1. C16H14MnN8 [No. 14]: HSE computed band gap Eg 3.91 eV
2. CsCdP [No. 129]: HSE computed band gap Eg 1.06 eV
3. Sr2Ca3Mg2 [No. 65]: r²SCAN computed band gap Eg 0.00 eV
4. post-perovskite CaPtO3: HSE computed band gap Eg 3.09 eV
5. CaLaAgSe2S [No. 63]: HSE computed band gap Eg 2.18 eV
6. TiVCrMn [No. 99]: r²SCAN computed band gap Eg 0.00 eV
7. Na2LiGdBr6 [No. 146]: HSE computed band gap Eg 5.30 eV
8. CdTe [No. 61]: HSE computed band gap Eg 1.67 eV [experiment: CdTe (zincblende, F-43m): band gap = 1.43 eV (298 K)]
9. C17H15BrO2 [P21]: HSE computed band gap Eg 2.72 eV
10. Mg3Rh2P2 [Pbcm]: HSE computed band gap Eg 0.00 eV
11. Cs4Sm3TmSe8 [No. 166]: HSE (remark: 4f levels left out) computed band gap Eg 2.54 eV
12. LiBrF6 [No. 12]: HSE computed band gap Eg 4.74 eV